SiO2 on Si(110) (model 2), Si dangling bond (backed by three Si, a centre of the Pb family) (charge -1; 0.9 Å into the Si from the interface; nearest its centre are Si at 0.0 Å, Si at 2.4 Å and Si at 2.4 Å) in a stack / PBEsol on HSE06 geometries (remark: atoms' shifts narrowly missed their lab check; one small model of the interface) / initial-state shift in the 1s binding energy of one oxygen atom caused by the defect centered 3.9 Å away -0.35 eV / initial-state shift in the 2p binding energy of one silicon atom caused by the defect centered 4.0 Å away -0.39 eV / initial-state shift in the 2p binding energy of one silicon atom caused by the defect centered 4.1 Å away -0.38 eV
freestanding (010)-oriented brookite (Pbca) TiO2 film 7 cation layers thick, orientation given in the axes of a 9.2 × 5.4 × 5.1 Å cell, both faces clean / r2SCAN on r2SCAN+rVV10 geometries (remark: not checked against measurements; these methods wrongly put other TiO2 phases below rutile) / energy above the bulk P42/mnm rutile phase 193.4 meV per cation / parent-crystal energy referenced to the bulk P42/mnm rutile phase -28.7 meV per cation
amorphous Si2N2O network, reaction Si-N + HF → Si-F + H-N of one molecule with one Si-N bond, N bound to 3 Si is displaced from Si with 1 O and 3 N ligands, at a single representative 1.75 Å bond forming Si–N–Si angles of 87° and 134° / r2SCAN+rVV10 (remark: a learned potential made the glass; other bonds change too; the highest of 3 saddles) / zero-point energy correction to the transition-state energy relative to the free gas and the empty glass -0.01 eV
Mo(110) (clean surface), C atom (bonded to H, 2 C and Mg; one of 2 alike) of intact adsorbed MgCp2, surface coverage 0.89 nm⁻² / r2SCAN on r2SCAN+rVV10 geometries (remark: partly dissociated, with a bond stretched by over 18%) / Bader charge on C in the ground state -0.30 e / q_Bader(C) with the core hole (hole charge included) -1.38 e / change in adsorbate Bader electron population from the ground state to the core-hole state (overestimates electron transfer) 0.78
methylated a-SiO2 (SiOCH model) with 2.8 Si-CH3 and 1.4 OH per nm², reaction O-H* + HfCl4 → O-HfCl3* + HCl, 1.45 nm² surface unit cell, gas-phase pressure of 10 Pa / transition-state theory on optB88-vdW//r2SCAN+rVV10 (remark: r2SCAN+rVV10 missed its lab check on sticking probabilities; one patch of a glass that a learned potential made; the slab may have a lower form) / activation energy of the reaction from the adsorbed state, from the local Arrhenius slope at 250 °C 0.51 eV / log10 of the rate constant from the adsorbed state in s⁻¹ at 250 °C 7.5 / base-10 logarithm of the reverse rate coefficient in s⁻¹ at 250 °C 8.9 / log10 γ (γ = reaction probability per collision) at 250 °C -0.6
surface reaction RuH2(PF3)2_ads → RuH2(PF3)_ads + PF3_ads over Ru(0001) / r2SCAN+rVV10//rev-vdW-DF2 (remark: this method puts whole depositions too far uphill; a ligand is bound by another atom than usual) / reaction energy with each species adsorbed separately 0.05 eV
gas-phase dissociation GaMe(NMe2) → Ga(NMe2) + CH3 / r2SCAN-D4//ωB97X-D3(BJ) (remark: not checked against measurements) / bond dissociation energy at 0 K 1.10 eV
ligand-exchange pathway from SiF4 + Zn(C2H5)2 to SiF3CH2CH3 + Zn(C2H5)F in the gas phase / ωB97X-D3(BJ) / ΔS of reaction at 1 bar and 298 K 14.1 J/(mol K) / ΔZPVE from reactants to products 2.0 kJ/mol
wurtzite AlN, Re incorporated on the Al sublattice (ReAl) / HSE06 / distance between Re and its nearest neighbor N in the +1 charge state 1.91 Å / off-center displacement of Re (charge state +1) 0.28 Å / distance between Re and its nearest neighbor N in the 0 charge state 1.99 Å / off-center displacement of Re (charge state 0) 0.40 Å / distance between Re and its nearest neighbor N in the -1 charge state 2.09 Å / off-center displacement of Re (charge state -1) 0.14 Å
diamond cubic Si (space group Fd-3m), Al migration by the interstitial mechanism, path: the lowest for long-range travel, charge +1 / HSE06 / migration barrier 1.24 eV
amorphous multicomponent oxide with In, Ga and Zn cations in a mole ratio of 1:3:6, O atom (bonded to 1 Ga and 2 Zn; 2.67 Å from the defect) at interstitial H (charge -1; as H on metal; nearest metals Ga at 1.6 Å, Zn at 2.0 Å, Zn at 2.1 Å, Zn at 3.2 Å and Zn at 3.3 Å) / r²SCAN (remark: not checked against measurements; a learned potential made the glass; usually not the lowest form at this charge; without the cell's charged background, about 0.2 eV higher per unit of positive charge; with the core hole its sign may differ) / initial-state O 1s binding energy relative to the average for oxygen in the defect-free film -0.14 eV / O 1s binding energy shift without final-state effects, relative to the same atom in the absence of the defect -0.14 eV
T-phase (P42/nmc) ZrO2 (110) film with 6 layers of metal ions and vacuum on both sides, hkl in the 3.6 × 3.6 × 5.2 Å cell setting, 1 HCl/26 Å² adsorbed on each face / r2SCAN+rVV10 (remark: not checked against measurements; the film left that phase as it relaxed, and what it became depends on the search; sensitive to the arrangement of H) / absolute value of the vacuum-level discontinuity across the film 0.00 eV